{"formula": "Sr3In4Pb", "sg": "Cmcm", "case": "(001) surface, ending in SrPb over Sr and, on the other side, ending in Sr over In", "xc": "DFT-r2SCAN", "avg. surface energy γ_s [J m-2]": 0.55, "mean tensile surface stress τ (in-plane average) [N/m]": 1.0}
{"formula": "V2TaMnO8", "sg": "Cmmm", "case": "(110) facet, terminated by 2 O, with 2 V beneath and, on the other side, terminated by 2 O, with MnTa beneath", "xc": "DFT-r2SCAN", "avg. surface energy γ_s [J m-2]": 1.07, "mean tensile surface stress τ (in-plane average) [N/m]": 1.3}
{"formula": "V4FeMnO12", "sg": "C2", "case": "(010) facet, terminated by 2 O, with MnV2 beneath and, on the other side, terminated by 2 O, with FeV2 beneath", "xc": "r2SCAN+U", "avg. surface energy γ_s [J m-2]": 0.53, "mean tensile surface stress τ (in-plane average) [N/m]": -0.8}
{"formula": "Ti8C4O3", "sg": "C2/m", "case": "(010) facet, Ti4C2O-terminated, with Ti4C2O2 beneath and, on the other side, Ti4C2O2-terminated, with Ti4C2O beneath", "xc": "DFT-r2SCAN", "avg. surface energy γ_s [J m-2]": 1.69, "mean tensile surface stress τ (in-plane average) [N/m]": 3.5}
{"formula": "Nb6O", "sg": "C2/m", "case": "(110) surface, ending in Nb over Nb and Nb and, on the other side, ending in Nb over O", "xc": "DFT-r2SCAN", "avg. surface energy γ_s [J m-2]": 2.42, "mean tensile surface stress τ (in-plane average) [N/m]": 1.9}
{"formula": "Mg2MnTe3", "sg": "Cc", "case": "(33-1) surface, ending in Mg2MnTe3 over Mg2MnTe3", "xc": "r2SCAN+rVV10", "avg. surface energy γ_s [J m-2]": 0.48, "mean tensile surface stress τ (in-plane average) [N/m]": 0.2}
{"formula": "Ir2CaBa3O9", "sg": "P-3m1", "case": "(10-10) facet, terminated by 2 O, with BaIr beneath and, on the other side, BaCaO-terminated, with 2 O beneath", "xc": "DFT-r2SCAN", "avg. surface energy γ_s [J m-2]": 1.46, "mean tensile surface stress τ (in-plane average) [N/m]": 0.6}
{"formula": "GaCdAsS", "sg": "R3m", "case": "(10-11) facet, Cd-terminated, with As beneath and, on the other side, S-terminated, with Ga beneath", "xc": "DFT-r2SCAN", "avg. surface energy γ_s [J m-2]": 0.81, "mean tensile surface stress τ (in-plane average) [N/m]": 0.2}
{"formula": "SnFe2Cu6S8", "sg": "P-4m2", "case": "(111) facet, Cu2FeSnS4-terminated, with Cu4FeS4 beneath and, on the other side, Cu4FeS4-terminated, with Cu2FeSnS4 beneath", "xc": "DFT-r2SCAN", "avg. surface energy γ_s [J m-2]": 0.62, "mean tensile surface stress τ (in-plane average) [N/m]": 0.3}
{"formula": "MnIr2", "sg": "Cm", "case": "(100) surface, ending in Ir over Mn and, on the other side, ending in Mn over Ir", "xc": "DFT-r2SCAN", "avg. surface energy γ_s [J m-2]": 2.42, "mean tensile surface stress τ (in-plane average) [N/m]": 2.0}
{"formula": "AlBiS2", "sg": "C2/c", "case": "(20-1) facet, S-terminated, with Al beneath and, on the other side, Bi-terminated, with S beneath", "xc": "DFT-r2SCAN", "avg. surface energy γ_s [J m-2]": 0.47, "mean tensile surface stress τ (in-plane average) [N/m]": 0.9}
{"formula": "B2 ScCd", "sg": "Pm-3m", "case": "(100) surface, ending in Sc over Cd and, on the other side, ending in Cd over Sc", "xc": "DFT-r2SCAN", "avg. surface energy γ_s [J m-2]": 1.39, "mean tensile surface stress τ (in-plane average) [N/m]": 1.4}
{"formula": "Ru", "sg": "P63/mmc", "case": "(10-11) facet, Ru-terminated, with Ru and Ru beneath", "xc": "DFT-r2SCAN", "avg. surface energy γ_s [J m-2]": 2.96, "mean tensile surface stress τ (in-plane average) [N/m]": 3.0}
{"formula": "Bi2AgY", "sg": "P4/nmm", "case": "(001) facet, Y-terminated, with Bi beneath and, on the other side, terminated by 2 Bi, with Y beneath", "xc": "r2SCAN+rVV10", "avg. surface energy γ_s [J m-2]": 0.84, "mean tensile surface stress τ (in-plane average) [N/m]": 0.6}
{"formula": "57R-SiC", "case": "(10-14) facet, terminated by C (out of SiC2), with half a layer of Si, C (out of Si2C), Si, Si3C3 (out of Si4C4), C, SiC, Si (out of SiC), C (out of SiC) and Si beneath and, on the other side, terminated by Si (out of SiC), with C (out of SiC), SiC (out of Si4C4), 2 Si (out of Si2C), 2 C, Si, C, half a layer of Si, SiC (out of SiC2) and C beneath", "xc": "DFT-r2SCAN", "avg. surface energy γ_s [J m-2]": 3.73, "mean tensile surface stress τ (in-plane average) [N/m]": -0.8, "experimental value": "SiC (hexagonal, P63mc): mean surface energy 3 J/m²"}
{"formula": "InPd2La2", "sg": "P4/mbm", "case": "(100) facet, In-terminated, with Pd beneath and, on the other side, Pd-terminated, with La beneath", "xc": "DFT-r2SCAN", "avg. surface energy γ_s [J m-2]": 1.09, "mean tensile surface stress τ (in-plane average) [N/m]": 0.4}